Simulation summary

reaction Ti(N(CH3)2)2Cl2(g) + 4 Si2H6(g) → TiSi2(s) + 2 CH3NCH2(g) + 2 SiH3Cl(g) + 2 H2(g) + 4 SiH4(g) by RPBE//rev-vdW-DF2 (remark: this method missed its lab check, putting depositions too far uphill) => electronic reaction energy 2.19 eV, reaction free energy with each gas at 1 bar (200 °C) -0.98 eV, reaction free energy with each gas at 1 bar (300 °C) -1.54 eV, reaction free energy with each gas at 1 bar (400 °C) -2.09 eV